## Sc4SbAs3 (space group Pm-3m, no. 221)
r2SCAN+rVV10 results
K0: 87 GPa

## Zr3Ge4SbTe (space group Amm2, no. 38)
r2SCAN results
K0: 58 GPa

## CsZr2N3 (space group P63/mmc, no. 194)
r2SCAN results
K0: 134 GPa

## TiCu6Ga6 (space group Immm, no. 71)
r2SCAN results
K0: 131 GPa